First-principles data

* PbO (Aem2): DFT-r2SCAN magnetic moment per atom 0.0 μB/atom
* Cs3Sb4Sn2Ta6 (C2/m): r2SCAN+rVV10 magnetic moment per atom 0.0 μB/atom